{"compound": "CaF2", "space_group": "Fm-3m", "system": "neutral Ca interstitial, 24-atom cell", "method": "HSE06@PBE", "calculated width of the largest electronic gap close to EF [eV]": 8.651, "calculated energy gap between occupied and unoccupied states [eV]": 1.320, "experimental value": "undoped CaF2 (Fm-3m): band gap 12.6 eV"}